crystal, symmetry, case, functional, largest wavenumber from the one-atom partial Hessian (rest of the lattice frozen) [cm⁻¹], single-atom vibrational frequency along the axis of intermediate stiffness with all other atoms frozen [cm⁻¹], "ν̃_E (softest axis, all other atoms fixed) [cm⁻¹]"
cubic yttrium(III) oxide, #206, "defect pair of Si on the Y site and N on the O site (SiY–NO), charge -2, C1 symmetry, atom: the defect's Si, with 1 N, 2 O and 3 Y as neighbours", DFT (r2SCAN), 568, 482, 440